{"compound": "InGaAl2O6", "space_group": "Cm", "method": "MACE-MPA-0 (machine-learned potential)", "atomic volume [Å3/atom]": 11.2}
{"compound": "Be2 C1 Li2 Se1", "space_group": "No. 99", "method": "RPBE", "hole eff. mass (directional harmonic avg.) [mₑ]": 0.694}
{"compound": "Ag1 Al3", "space_group": "No. 12", "system": "initial space group C2/m", "method": "PBE", "shortest interatomic distance involving Ag [Å]": 2.856}
{"compound": "GaAlSb2", "space_group": "R3m", "method": "PBE", "elastic constant C33 [GPa]": 95.33, "elastic constant C44 [GPa]": 25.51, "Poisson's ratio (Voigt–Reuss–Hill average)": 0.245, "empirically estimated Vickers hardness [GPa]": 4.356, "vL (polycrystal) [km s⁻¹]": 4.268, "isotropic aggregate VS [km s⁻¹]": 2.482, "expt.": "Al0.5Ga0.5Sb (alloy, F-43m): Knoop hardness = 3.29 GPa (polycrystal)"}
{"compound": "C1 Ge1 Si4", "space_group": "No. 44", "system": "-3% strain applied along the [100] axis", "method": "GFN1-xTB (tight binding)", "average DOS within approximately ±0.2 eV of the Fermi level [states/eV per atom]": 0.065, "strain energy per atom [meV per atom]": 8.635, "uniaxial stress σ (positive in tension) [GPa]": -4.995}
{"compound": "Ge1 N4 Si2", "space_group": "No. 9", "system": "ε_biax = -0.5% in the (010) plane", "method": "PBE", "cell length a [Å]": 6.568, "b [Å]": 9.452, "c [Å]": 5.711, "calculated density [g/cm³]": 4.225, "mean nearest-neighbor separation [Å]": 1.764, "shortest Ge–X distance (X in the first shell) [Å]": 1.839}
{"compound": "Cd3 Se1 Te2", "space_group": "No. 44", "system": "+2.25% equibiaxial strain in (001), other strain components zero", "method": "PBEsol", "remark": "doubtful", "strain energy per atom [meV per atom]": 8.291}
{"compound": "Ag1 Se1 Tl1", "space_group": "No. 62", "method": "LDA", "remark": "doubtful: the gap is so narrow that the bands may be inverted", "hole eff. mass (directional harmonic avg.) [mₑ]": 0.570}